First-principles data

compound & space group & theory & remark & E_form [eV atom⁻¹] \\
\hline
HfTi2Te6 (hafnium titanium telluride) & #163 & BEEF-vdW & - & -0.71 \\
NdGa2Sb (neodymium gallium antimonide) & #123 & SevenNet-l3i5 (machine-learned potential) & - & -0.54 \\
PbSnMgSe3 (lead tin magnesium selenide) & #11 & optB86b-vdW & doubtful: it includes the strain energy of another functional's geometry & -0.68 \\
Al3BN2P2 & #156 & LAK & - & -0.76 \\